Computed values

HSE06 run on Ni₃Sn in P6₃/mmc, -0.8% biaxial strain parallel to (0001) finished: lowest zone-center optical phonon frequency (negative if imaginary) = 104.7 cm^-1